With AM05, we obtain for orthorhombic ordered Si1.5Ge0.5C (C222) (pressurized to 3 GPa) a DOS within ~0.4 eV of EF of 0.114 states/eV per atom.
With r²SCAN, we obtain for Ti3Co5Al4 (Pmm2) (+1.5% biaxial strain in the (010) plane) (remark: doubtful) a DOS within ~0.4 eV of EF of 0.565 states/eV per atom, a spin polarization around the Fermi energy of -2.12 % and a maximum local spin moment of 1.131 Bohr magnetons.
Calculations on triclinic Cu4 Nb1 Ti4 W3 (P-1) (pressurized to 10 GPa) with r²SCAN yield a DOS within ~0.4 eV of EF of 0.606 states/eV per atom.
With MS-PBEl, we obtain for tetragonal Cd1 Mg1 Si4 Y6 (P4/mmm) (cell parameters taken from MgCdY6Al4) a DOS within ~0.4 eV of EF of 0.767 states/eV per atom.
Calculations on tetragonal Hf1 Ir4 Ti1 Zn2 (P4/mmm) (P4/mmm ordered phase, 100% dissimilar pairs) with OFR2 yield a DOS within ~0.4 eV of EF of 0.239 states/eV per atom.
Calculations on triclinic Co3 Ni3 Ru2 Ta2 Ti2 (P1) with PBEsol yield a DOS within ~0.4 eV of EF of 1.126 states/eV per atom.
Calculations on Cr2O (Pbcn) (on the lattice of Cr2N) with HSE06 yield a DOS within ~0.4 eV of EF of 0.596 states/eV per atom.
With HSE06, we obtain for tetragonal Cu1 Pt12 Re3 (P4/mmm) (+1.5% shear, axes [001] and [100]) a DOS within ~0.4 eV of EF of 0.844 states/eV per atom, a strain energy Es of 1.336 meV per atom and a σ_shear of 1.915 GPa.
Calculations on Ag3Te6BrCl2 (P1) (at 1.5 GPa) with SG4 (remark: doubtful: the average over energy may be far from the value at the Fermi level itself, and can even change the other way) yield a DOS within ~0.4 eV of EF of 0.253 states/eV per atom.
With PBEsol, we obtain for orthorhombic Al7 As1 P3 Sb3 (Imm2) a DOS within ~0.4 eV of EF of 0.355 states/eV per atom.
With vdW-DF2, we obtain for Ga7N2P2Sb3 (R3m) a DOS within ~0.4 eV of EF of 0.127 states/eV per atom.
Calculations on trigonal C3 Ge1 Pb8 (P3m1) with HSE06 yield a DOS within ~0.4 eV of EF of 0.333 states/eV per atom.
Calculations on orthorhombic Mo6 Nb3 Ta1 W2 (Immm) (pressurized to 6 GPa) with r²SCAN yield a DOS within ~0.4 eV of EF of 0.476 states/eV per atom.
With WC, we obtain for tetragonal Al4 Fe1 Ir2 (P42/mmc) a DOS within ~0.4 eV of EF of 0.357 states/eV per atom.
With r²SCAN, we obtain for Ti2FeF9 (P-3m1) a DOS within ~0.4 eV of EF of 0.502 states/eV per atom, a spin polarization around the Fermi energy of 1.41 % and a maximum local spin moment of 3.741 Bohr magnetons.
With LDA, we obtain for orthorhombic P1 Rh1 Ti1 (Pnma) a DOS within ~0.4 eV of EF of 0.406 states/eV per atom.
Calculations on orthorhombic nickel digermanide (Cmce) (+2.25% shear, axes [100] and [010]) with rSCAN yield a DOS within ~0.4 eV of EF of 0.354 states/eV per atom.
With rev-vdW-DF2, we obtain for MoWCoNi2Si4 (C2) (at 16 GPa) a DOS within ~0.4 eV of EF of 0.470 states/eV per atom.
Calculations on InGa5P2Bi4 (P3m1) with rSCAN yield a DOS within ~0.4 eV of EF of 0.126 states/eV per atom.
Calculations on orthorhombic Au1 Sn1 (Immm) with r²SCAN (remark: doubtful: it relaxed to a cell whose proportions differ from the given one's by over 8%) yield a DOS within ~0.4 eV of EF of 0.469 states/eV per atom.
With mTASK, we obtain for tetragonal Cu2 Fe1 Ni9 (P4/mmm) (ε_[001] = +2.4%, uniaxial) a DOS within ~0.4 eV of EF of 0.869 states/eV per atom, a spin polarization around the Fermi energy of -69.29 % and a maximum local spin moment of 3.324 Bohr magnetons.
Calculations on rhombohedral As10 Te3 (R-3m) (pressurized to 6 GPa) with TM (remark: doubtful) yield a DOS within ~0.4 eV of EF of 0.233 states/eV per atom.
With HSE06, we obtain for orthorhombic Au3 W1 (Pmmn) a DOS within ~0.4 eV of EF of 0.756 states/eV per atom.
Calculations on LaY2O4 (Cmcm) (+0.75% biaxial strain in the (001) plane) with HSE06 (remark: doubtful: the average over energy may be far from the value at the Fermi level itself, and can even change the other way) yield a DOS within ~0.4 eV of EF of 0.138 states/eV per atom.